Simulation summary

When gaseous Cu(MeCp)2 (name: bis(methylcyclopentadienyl)copper) is calculated with ωB97M-V without VV10//ωB97X-D3(BJ) (remark: not checked against measurements), the mean static electronic polarizability is 26.3 Å³.
When gaseous NbF5(NHMe2) (name: (dimethylamine)pentafluoroniobium) is calculated with ωB97M-V without VV10//ωB97X-D3(BJ) (remark: not checked against measurements), the mean static electronic polarizability is 11.4 Å³.
When gaseous NiCl2(tmeda) (name: dichloro(tetramethylethylenediamine)nickel) is calculated with ωB97M-V without VV10//ωB97X-D3(BJ) (remark: not checked against measurements), the mean static electronic polarizability is 21.3 Å³.
When gaseous Ge(OH)(iPr-amd) (name: (N,N'-diisopropylacetamidinato)(hydroxo)germanium) is calculated with ωB97M-V without VV10//ωB97X-D3(BJ) (remark: not checked against measurements), the mean static electronic polarizability is 22.6 Å³.